Computed values

According to PET-OMAD-S (machine-learned potential), a half-Heusler MgPtSb(110) slab (F-43m, no. 216) (thickness t = 4.5 Å) has a γ_surf of 0.9 J m-2.
At the DFT (PBE) level, a (10-10) slab of chromium manganese telluride CrMn3Te4 (P-3m1, no. 164) (thickness t = 3.6 Å) (remark: not the ground state; doubtful: it includes the strain energy of another functional's geometry) shows a γ_surf of 0.4 J m-2.
According to r²SCAN+D3(BJ), a β-LiPb(110) slab (Pm-3m, no. 221) (thickness t = 12.4 Å) (remark: doubtful: it includes the strain energy of another functional's geometry) has a γ_surf of 0.6 J m-2.
At the WC level, the (110) surface of PtInGa (F-43m) (11.1 Å film) (remark: doubtful: it includes the strain energy of another functional's geometry) shows a γ_surf of 1.1 J m-2.